Calculated properties

r²SCAN-D4//ωB97X-D3(BJ) predicts that the ligand-exchange reaction Ni(tmeda)Cl2(g) + AlH(CH3)2(g) → NiH(tmeda)Cl(g) + Al(CH3)2Cl(g) (tmeda: tetramethylethylenediamine) (remark: not checked against measurements; a ground state's spin is unsure) has an enthalpy change of the reaction at 298 K of -8.9 kJ/mol.
rev-vdW-DF2 gives Ru(EtCp)2 adsorbed on Al-terminated RuAl(100) (remark: this method missed its lab check) an E_ads (negative if bound) of -0.75 eV and an E_f [reference phases: Ru(s), CH4(g), H2(g)] of 13.37 eV.
scalar-relativistic ωB97M-V gives an isolated pair of neutral Ni and Te atoms (lowest electronic state found, spin-unrestricted) (remark: unlike r2SCAN's) a difference between the numbers of majority- and minority-spin electrons at 0.35 Å of 2, a difference between the numbers of majority- and minority-spin electrons at 0.4 Å of 0.00 and a difference between the numbers of majority- and minority-spin electrons at 1.2 Å of 0.00.
HSE06 gives Pb(Si) in α-quartz silicon(IV) oxide (charge +1, spin 1/2, about C1 symmetry, nucleus: Si with 4 O at 1.60 to 1.64 Å, 3.79 Å from the atom with the most spin) (remark: HSE06, which gave the structure, may spread the hole too far; the isotropic part lacks core polarization) a ²⁹Si Fermi contact term of 3.50 MHz and a ²⁹Si anisotropic hyperfine parameter b (with A∥ = a + 2b) of -0.39 MHz.
PBEsol gives C at the Σ9 (221)[1-10] symmetric tilt grain boundary in bcc Mo (one solute atom per 0.89 nm²) (remark: only its sign in r2SCAN was checked against measurements) a solute-induced change in the work of separation per solute atom in the Rice-Wang model, solute staying where cleavage leaves it (negative = embrittling) of 0.64 eV.
r²SCAN+rVV10 predicts that wurtzite AlN doped with 4.17% B on the cation sites ((0001) film, biaxial strain ε = -2%, one Al46B2N48 quasirandom cell, no domain walls) has a clamped-ion e33 of -0.54 C/m², a relaxed-ion minus clamped-ion piezoelectric constant e33 of 1.63 C/m² and a clamped-ion C33 of 528 GPa.
LAK on r²SCAN geometries gives the 4H polytype of SiC (P6₃mc) in which nitrogen occupies 1.56% of the silicon sites (7.6×10²⁰ dopants per cm³) (charge-neutral periodic doping, quasicubic site bonded to 4 carbon atoms, cell fixed to the undoped r2SCAN lattice, dopant site symmetry m, no spin-orbit interaction) (remark: not checked against measurements; another form is close in energy, and other methods may prefer it; the valence band edge is ill-defined) a computed mean energy of the lowest minority-spin impurity band in the gap (above the valence band edge) of 0.32 eV, a computed bottom of the lowest minority-spin impurity band in the gap (above the valence band edge) of 0.19 eV, a computed top of the lowest minority-spin impurity band in the gap (above the valence band edge) of 0.50 eV, an occupancy of the lowest minority-spin impurity band in the band gap of 100 %, a share on N of the lowest minority-spin impurity band in the gap of 21 % and a contribution from atoms neighbouring the N impurity to the lowest-lying minority-spin defect band in the gap of 25 %.
PBE0-D3(BJ)//ωB97X-D3(BJ) predicts that vapor-phase SiF2 insertion into a bond of SiH3N(CH3)2 producing CH3N(CH3)SiH2SiHF2 has an enthalpy change of the reaction at 298 K of -135.1 kJ/mol.
LDA on r²SCAN+rVV10 geometries predicts that F(O) substitutional point defect at the 180° domain wall with (100) wall plane in FE orthorhombic Pca2_1 Hf0.5Zr0.5O2 (with the tetragonal pattern reversed and the polar layers in register, cations ordered in planes that alternate along c, charge +1, defect at (0.25, 0.75, 0.25) of the non-polar parent's cell, 3-fold O site, one defect per 51 Å² of wall) (remark: not checked against measurements; uncorrected for its images' field, which can attract the wall) has a binding energy between defect and domain wall, Eb > 0 for attraction of 0.268 eV and an absolute value of the defect energy difference between the two domains of 0.004 eV.
r2SCAN predicts that Ge(i) in ordered Hf0.5Zr0.5O2 (space group Pc, no. 7) (ordered alloy, lowest-energy configuration along the migration path) (remark: a rival form or path lies close; not checked against measurements) has a lowest of the three principal elastic dipole components, charge +4, Fermi level pinned to the VBM (positive = lattice dilation) of 15.8 eV, a median eigenvalue of Pij for q = +4 and EF = Ev (positive = lattice expansion) of 23.8 eV and a largest eigenvalue of the defect force-dipole tensor at charge +4, with the Fermi level at the valence band edge (positive when the defect expands the lattice) of 47.7 eV.
r²SCAN with spin–orbit coupling + Boltzmann transport with a constant mean free path predicts that YZnAl (space group P6_3/mmc, no. 194) (r²SCAN geometry) (remark: the same calculation in r2SCAN missed its lab check) has a single-band carrier concentration at 295 K from the absolute value of the mean RH of 3.20 ×10²² cm⁻³ and a Hall-effect mobility at 295 K per nm of carrier mean free path of 1.26 cm²/Vs.
LAK on r²SCAN geometries gives a Ga atom (bonded to 4 O; 3.34 Å from the defect) at an O vacancy holding one H (charge -1; as H on metal; the missing O was bonded to 3 Ga; nearest metals Ga at 1.4 Å, Ga at 1.6 Å, Ga at 2.2 Å, Ga at 3.4 Å and Zn at 3.4 Å) in amorphous oxide of Ga and Zn in the atomic ratio 2:1 (remark: such values missed their lab check; a learned potential made the glass; metals trap two of the electrons, and in HSE06 such forms are almost never as stable as charge +1) a nuclear quadrupole coupling constant C_Q of ⁷¹Ga of -24.0 MHz.
r²SCAN molecular dynamics gives the recoil ejection of OH from the surface of hydroxylated monoclinic HfO2(-111), with 2.3 terminal OH and 2.3 bridging OH per nm² (single 6.542 eV recoil event, entire OH fragment knocked perpendicularly away from the surface, initially held by 1 O–Hf bond with its O atom 0.57 Å lower than the highest atom, lateral cell area 1.31 nm², 0 K) a maximum substrate atom displacement at the moment of OH escape of 0.51 Å.
PBEsol predicts that LiNbO3 (space group R3c) (LiNbO3-type structure, in shear on (01-12) along [0-111], other stresses relaxed) has a τ_true at shear strain γ = 1.4% of 1.04 GPa, a τ_true at shear strain γ = 3.5% of 2.62 GPa, a τ_true at shear strain γ = 7% of 5.24 GPa, a τ_true at shear strain γ = 10.5% of 7.68 GPa, a τ_true at shear strain γ = 14% of 9.64 GPa and a τ_true at shear strain γ = 15.8% of 10.2 GPa.
RPBE-D3//r²SCAN+rVV10 predicts that SiCl4 on hydroxylated bixbyite Y2O3(111) with 3.1 bridging OH per nm² (not dissociated, surface concentration 0.52E14 cm-2) (remark: not checked against measurements; at best metastable, as a reacted form is lower in r2SCAN+rVV10) has an adsorption energy E_ads (negative = exothermic) of -1.63 eV.
scalar-relativistic r²SCAN gives an isolated pair of neutral H and I atoms (lowest electronic state found, head-on collision, by centre-of-mass energy) (remark: not checked against measurements) a minimum interatomic separation R_min in a collision at 1000 eV of 0.2083 Å and a minimum interatomic separation R_min in a collision at 3000 eV of 0.1112 Å.
scalar-relativistic ωB97M-V predicts that a free pair of neutral gallium and gold atoms (lowest unrestricted SCF solution located) (remark: unlike r2SCAN's) has a difference between the numbers of majority- and minority-spin electrons at 1.2 Å of 0.00.
PBE0-D3(BJ)//ωB97X-D3(BJ) predicts that the reactant complex of the gas-phase reaction HN(CH3)2 + Si(NH2)(OSiH3)3 → NH3 + Si(OSiH3)3(N(CH3)2) (singlet; second reactant: a molecular model of an amino group on oxide; surface modeled: silicon oxynitride) (remark: not checked against measurements) has an enthalpy relative to the separated reactants at 298 K of -26.1 kJ/mol.
RPBE//rev-vdW-DF2 gives Ni(CH3N(CH2)CH2CH2N(CH3)CH3) adsorbed on Ni/Si-terminated NiSi(111) (remark: the same calculation in rev-vdW-DF2 missed its lab check) a formation energy taking Ni(s), CH4(g), NH3(g) and H2(g) as the reference states of 6.25 eV.
HSE06 predicts that a nearest-neighbor N(O)–Zn(Ga) pair in indium gallium zinc oxide (InGaZnO4) (space group P2/m, no. 10) (Ga and Zn ordered in rows, charge +1, spin 1/2, on the O site with 2 Ga and 2 Zn at a mean 1.99 Å, about Cs symmetry, nucleus: In with 6 O at 2.11 to 2.21 Å, 2.97 Å from the atom with the most spin) (remark: this charge is never the stable one) has a CQ(¹¹⁵In) of 137 MHz, a nuclear quadrupole coupling asymmetry η of 0.26, a Voronoi atomic spin population ρ of -0.001 electrons, a PAW-sphere s spin population of the atom of -0.002 electrons and a Np↑ − Np↓ in the atom's PAW sphere of -0.002 electrons.
ωB97M-V/SMD//B3LYP-D4 gives the aqueous cleavage of the Si-Si bond of Si(OH)-Si under the dimer of a nine-atom cage cut from Si(100) and capped with H (a cluster model of silicon) by HF (3 further explicit waters, etchant at 1 mol/L, associative path) (remark: this method missed its lab check) a G(reactant complex) − G(separated reactants) at 25 °C of 18.8 kJ/mol, a Gibbs free energy at 25 °C of adduct intermediate Int1 referenced to the infinitely separated reactants of 54.2 kJ/mol, a free energy of the second transition state (Si–Si bond breaking) with respect to the isolated reactants at 25 °C of 72.8 kJ/mol, a ΔG of the second intermediate vs. separated reactants (bond broken, new group bound to the center, 25 °C) of 65.3 kJ/mol, a TS3 Gibbs energy vs. free reactants (2 H transfers, 25 °C) of 67.9 kJ/mol and a Gibbs free energy of the product complex relative to the separated reactants at 25 °C of -83.6 kJ/mol.
r²SCAN with spin–orbit coupling predicts that Li2AuSn (space group F-43m) (r2SCAN structure) has a ballistic-limit conductance per cross-sectional area, current crossing the (001) plane of 0.596 ×10¹⁵ S/m², a ballistic-limit conductance per cross-sectional area, current crossing the (110) plane of 0.599 ×10¹⁵ S/m² and a ballistic-limit conductance per cross-sectional area, current crossing the (111) plane of 0.616 ×10¹⁵ S/m².
r²SCAN-D4//ωB97X-D3(BJ) predicts that the pre-reactive complex for the silylation reaction MoI4 + SiH4 → Mo(SiH3)I3 + HI in the gas phase (spin triplet) (remark: not checked against measurements) has an enthalpy relative to the separated reactants at 298 K of -0.7 kJ/mol.
r2SCAN gives the 83° asymmetrical (-7 -3 2)//(1 -3 2) grain boundary of CuAl2 (θ phase) a maximum interstitial hole radius, hole centre to nearest atom centre of 2.18 Å.